First-principles data

crystal & symmetry & functional & remark & 295 K ordinary Hall coeff. (low field, B along a, − for electrons, + for holes) [×10⁻¹⁰ m³/C] & low-field ordinary Hall coefficient R$_{H}$ at 295 K for B ∥ c [×10⁻¹⁰ m³/C] & direction-averaged initial slope dρ_H/dB of the ordinary Hall resistivity at 295 K (negative if electron-like) [×10⁻¹⁰ m³/C] & 295 K Hall mobility calculated from directional means (phonon scattering only) [cm2/V·s] \\
\hline
hcp elemental cadmium & P6$_{3}$/mmc & PBEsol + Boltzmann transport with electron-phonon scattering & the same calculation in r2SCAN missed its lab check on Hall coefficients for a constant mean free path & 0.548 & 1.88 & 0.991 & 13 \\